Simulation summary

second transition state in the aqueous cleavage of the Si-H bond of Si(SiH3)3-H (a cluster model of silicon) by NH3, 3 further explicit waters, etchant at 1 mol/L, direct path with no adduct; at this point: H transfer
functional: ωB97M-V/SMD//B3LYP-D4
net atomic charge of the silicon centre from intrinsic atomic orbitals: 0.33 e
IAO charge on the leaving H: -0.47 e

second intermediate in the aqueous cleavage of the Si-Si bond of Si(OSiH3)(SiH3)(OH)-SiH3 (a cluster model of silicon with oxygen) by OH⁻, 3 further explicit waters, etchant at 1 mol/L, associative path; at this point: with the bond broken and a new group on the center
functional: ωB97M-V/SMD//B3LYP-D4
net atomic charge of the silicon centre from intrinsic atomic orbitals: 1.52 e
IAO charge on the leaving Si: -0.26 e

fourth transition state in the aqueous cleavage of the Si-Si bond of SiH2(OH)-Si(SiH3)2GeH3 (a cluster model of SiGe) by HF2⁻, 3 further explicit waters, etchant at 1 mol/L, associative path; at this point: H transfer
functional: ωB97M-V/SMD//B3LYP-D4
net atomic charge of the silicon centre from intrinsic atomic orbitals: 1.43 e
IAO charge on the leaving Si: -0.31 e

third transition state in the aqueous cleavage of the Si-Si bond of Si(SiH3)(OH)F-SiH3 (a cluster model of silicon) by OH⁻, 3 further explicit waters, etchant at 1 mol/L, associative path; at this point: H transfer
functional: ωB97M-V/SMD//B3LYP-D4
net atomic charge of the silicon centre from intrinsic atomic orbitals: 1.57 e
IAO charge on the leaving Si: -0.09 e

second intermediate in the aqueous cleavage of the Si-Si bond of Si(OH)F-Si on an edge of a ten-atom cage cut from silicon and capped with H, as on a (100) face (a cluster model of silicon) by HF, 3 further explicit waters, etchant at 1 mol/L, associative path; at this point: with the bond broken and a new group on the center
functional: ωB97M-V/SMD//B3LYP-D4
net atomic charge of the silicon centre from intrinsic atomic orbitals: 1.65 e
IAO charge on the leaving Si: -0.37 e

third intermediate in the aqueous cleavage of the Si-Si bond of SiHF2-SiH3 (a cluster model of silicon) by HF2⁻, 3 further explicit waters, etchant at 1 mol/L, associative path; at this point: with the bond broken and a new group on the center
functional: ωB97M-V/SMD//B3LYP-D4
net atomic charge of the silicon centre from intrinsic atomic orbitals: 1.81 e
IAO charge on the leaving Si: -0.27 e

intermediate in the aqueous cleavage of the Si-C bond of Si(OH)3-CH2SiH3 (a cluster model of SiC or SiCO) by HF, 1 further explicit water, etchant at 1 mol/L, dissociative path; at this point: with the bond broken and nothing in its place
functional: ωB97M-V/SMD//B3LYP-D4
net atomic charge of the silicon centre from intrinsic atomic orbitals: 1.89 e
IAO charge on the leaving C: -0.89 e